Simulation summary

Crystal & Space group & Case & Method & Remark & Result \\
\hline
UReB$_{4}$ & Cmmm & (010) surface, 4.6 Å thick layer & HSE06 & - & density of states within about 0.2 eV of the Fermi level 0.329 states/eV per atom \\
Mg$_{5}$Ni & P4/mmm & (110) surface, 4.4 Å thick layer & r2SCAN+rVV10 & - & density of states within about 0.2 eV of the Fermi level 0.564 states/eV per atom \\
Pd$_{3}$Au & I4/mmm & (100) surface, 9.8 Å thick layer & EAM (force field) & - & surface energy 1.47 J/m² \\
Zr$_{5}$Sn$_{3}$P & P6$_{3}$/mcm & substitutional Cd on the Sn site ($\mathrm{Cd_{Sn}}$), site fraction 1/12 & BEEF-vdW & doubtful: it includes the strain energy of another functional's geometry & substitution energy 1.51 eV \\